TiNiCuZn in P4mm by PET-OMat-S (machine-learned potential) => minimum optical phonon frequency ω_min at the Γ point (imaginary modes negative) 139.2 cm⁻¹
HfWN₂ in P6̄m2 by SevenNet-l3i5 (machine-learned potential) => minimum optical phonon frequency ω_min at the Γ point (imaginary modes negative) 93.39 cm⁻¹
Hg5Se2Te3 in R3m by PET-MAD-S 1.6 (machine-learned potential) => minimum optical phonon frequency ω_min at the Γ point (imaginary modes negative) 13.64 cm⁻¹
NbMoN₂ in P6̄m2 by PET-OMat-S (machine-learned potential) => minimum optical phonon frequency ω_min at the Γ point (imaginary modes negative) 184.2 cm⁻¹
MnCoPd₂ in Pmmm by MACE-MPA-0 (machine-learned potential) => minimum optical phonon frequency ω_min at the Γ point (imaginary modes negative) 105.3 cm⁻¹
FePtNi in P3m1 by EAM (force field) => minimum optical phonon frequency ω_min at the Γ point (imaginary modes negative) 74.37 cm⁻¹
AgCu2Sn in Pmn21 by PET-OMAD-S (machine-learned potential) => minimum optical phonon frequency ω_min at the Γ point (imaginary modes negative) 55.05 cm⁻¹
Nb₂AsP in Cm by PET-OMat-S (machine-learned potential) => minimum optical phonon frequency ω_min at the Γ point (imaginary modes negative) 135.6 cm⁻¹